{"formula": "Zr2SbP", "sg": "P63/mmc", "case": "(11-20) surface, 7.6 Å film", "xc": "r2SCAN", "surface energy [J m-2]": 1.58}
{"formula": "Hf2CrN3", "sg": "Immm, #71", "xc": "HSE06", "calculated band gap [eV]": 0.00}
{"formula": "Rb5AuO2Te", "sg": "P4/mmm", "xc": "r2SCAN", "calculated band gap [eV]": 1.42}
{"formula": "NaRhSe2", "sg": "R-3m, #166", "case": "(11-20) facet, 7.6 Å thin film", "xc": "HSE06", "calculated lowest direct band-gap energy E_dir [eV]": 1.161}
{"formula": "Ga2S2Te", "sg": "I4_1md, #109", "case": "Br incorporated on the Te sublattice, 1-in-6 replacement", "xc": "PBEsol", "remark": "doubtful", "substitutional energy [eV]": 0.42}
{"formula": "Cu2CrS4", "case": "2D sheet", "xc": "r2SCAN", "electron affinity (EA) [eV]": 5.10}
{"formula": "OII-HfO2", "case": "Cd incorporated on the Hf sublattice, 1-in-8 replacement", "xc": "r2SCAN", "M_tot per cell [μB]": 2, "maximum local spin moment [μB]": 0.414}
{"formula": "CaCoPdGe2", "sg": "I-4m2, #119", "xc": "HSE06", "remark": "doubtful: it includes the strain energy of another functional's geometry", "formation enthalpy [eV/atom]": -0.58}
{"formula": "Ba8As4SeS", "sg": "F-43m, #216", "xc": "r2SCAN", "reciprocal of the direction-averaged inverse hole effective mass [mₑ]": 1.731, "E_mix (ref. Ba4As2S and Ba4As2Se, both Fd-3m) [meV atom⁻¹]": 0.797}
{"formula": "Ru7Ir3", "sg": "P-6m2, #187", "case": "Cu incorporated on the Ru sublattice (site 1 of 4), 14.3% Cu substitution", "xc": "r2SCAN+rVV10", "density of states N(E) averaged over approximately EF ± 0.4 eV [states/eV per atom]": 0.877}
{"formula": "CeNi2Si2", "sg": "I4/mmm, #139", "case": "neutral vacant Ce site, relative to the pure elements, supercell of 25 atoms", "xc": "r2SCAN", "formation energy [eV]": 4.89}
{"formula": "AgCu", "sg": "P4/nmm, #129", "case": "(100) facet, 8.5 Å thin film", "xc": "r2SCAN", "calculated band gap [eV]": 0.00}
{"formula": "Sr2CoZnO2Se2", "sg": "Cm", "case": "S substituting for O (next to 1 Zn), 1 in 8", "xc": "r2SCAN", "M_tot per cell [μB]": 0.000, "maximum local spin moment [μB]": 2.290}
{"formula": "MnFeCoNi", "sg": "P3m1", "case": "(11-20) surface, 4.9 Å film", "xc": "PBEsol", "remark": "doubtful: the cells may differ in a second way, such as a distortion that only some of them made, so their differences needn't come from the stated change", "total magnetic moment per atom [μB per atom]": 1.71}
{"formula": "Nb2AlCo5", "sg": "C222, #21", "xc": "r2SCAN", "average volume per atom [Å³ per atom]": 12.7}
{"formula": "AuCu2", "sg": "I4/mmm, #139", "case": "(110) facet, 10.8 Å thin film", "xc": "HISS+SOC", "calculated band gap [eV]": 0.00}